Simulation summary

Calculations on a supported Ir_3 cluster on bare m-ZrO₂(-111) (lowest-energy flat-lying configuration) with r2SCAN+rVV10 yield a shortest Ir-Ir distance within the cluster of 2.47 Å, a shortest distance to a surface O atom of 2.04 Å, a net Bader charge on the cluster of -0.02 e, a net Hirshfeld spin moment on the cluster of 1.0 μB and an adhesion energy against the free cluster frozen in this shape (positive if bound) of 5.90 eV.